r²SCAN run on double perovskite La2MgGeO6 finished: volume = 12 Å³ per atom